Computed values

HSE run on LuRu2BP [Cmcm, #63] finished: average DOS within approximately ±0.2 eV of the Fermi level = 0.326 states/eV per atom
WC run on Ti3Te [Pm-3n, #223] finished: average DOS within approximately ±0.2 eV of the Fermi level = 1.533 states/eV per atom
r²SCAN run on CrFePt6 [P4/mmm, #123], -1.6% biaxial strain in the (110) plane finished: average DOS within approximately ±0.2 eV of the Fermi level = 0.958 states/eV per atom, spin polarization near the Fermi level = 34.84 %, largest local spin magnetic moment μ_spin = 3.535 μB, strain energy E_s = 7.267 meV atom⁻¹, average in-plane stress (tensile positive) = -5.342 GPa
rVV10 run on VNbCo6 [P-6m2, #187] finished: average DOS within approximately ±0.2 eV of the Fermi level = 0.966 states/eV per atom
r²SCAN run on hexagonal Ni3In finished: average DOS within approximately ±0.2 eV of the Fermi level = 0.845 states/eV per atom, spin polarization near the Fermi level = -62.35 %, largest local spin magnetic moment μ_spin = 0.300 μB
DFT-LDA run on ScPt5In2 [I4/mmm, #139] finished: average DOS within approximately ±0.2 eV of the Fermi level = 0.278 states/eV per atom
LAK run on SnIn2Se2Te2 [I-4m2, #119] finished: average DOS within approximately ±0.2 eV of the Fermi level = 0.263 states/eV per atom
r²SCAN run on Pd3Fe7 [C2/m, #12] finished: average DOS within approximately ±0.2 eV of the Fermi level = 0.618 states/eV per atom, spin polarization near the Fermi level = -61.05 %, largest local spin magnetic moment μ_spin = 3.172 μB
MS-PBEl run on CrPd2Au6 [C2/m] finished: average DOS within approximately ±0.2 eV of the Fermi level = 0.445 states/eV per atom, spin polarization near the Fermi level = 27.34 %, largest local spin magnetic moment μ_spin = 3.593 μB
r²SCAN run on FePt2Ni4 [C2/m] finished: average DOS within approximately ±0.2 eV of the Fermi level = 0.937 states/eV per atom, spin polarization near the Fermi level = -68.69 %, largest local spin magnetic moment μ_spin = 3.258 μB
GGA-PBEsol run on La4ZnPdN4 [Cmmm, #65] finished: average DOS within approximately ±0.2 eV of the Fermi level = 0.380 states/eV per atom
WC run on BaLaS2Br [P4/nmm, #129] finished: average DOS within approximately ±0.2 eV of the Fermi level = 0.199 states/eV per atom
BLYP run on AgAl2S4 [P-42m, #111], +0.5% biaxial strain in the (001) plane finished: average DOS within approximately ±0.2 eV of the Fermi level = 0.724 states/eV per atom, strain energy E_s = 0.261 meV atom⁻¹, average in-plane stress (tensile positive) = 0.371 GPa
GGA-PBEsol run on V2Fe [I4/mmm, #139], on the lattice of V2Ru finished: average DOS within approximately ±0.2 eV of the Fermi level = 0.947 states/eV per atom, mean magnitude of the group velocity on the Fermi surface = 3.041 10⁵ m/s, spin polarization near the Fermi level = 29.66 %, Hill-averaged shear modulus G_H = 67.53 GPa, isotropic Young's modulus in the Voigt–Reuss–Hill (VRH) scheme = 174.1 GPa, elastic stiffness c11 = 224.4 GPa
r²SCAN run on IrO3 [R-3c, #167], +2% biaxial strain in the (11-20) plane finished: average DOS within approximately ±0.2 eV of the Fermi level = 0.492 states/eV per atom, average in-plane stress (tensile positive) = 5.867 GPa
r²SCAN run on LaY2RhPd2Si3 [Amm2, #38] finished: average DOS within approximately ±0.2 eV of the Fermi level = 0.408 states/eV per atom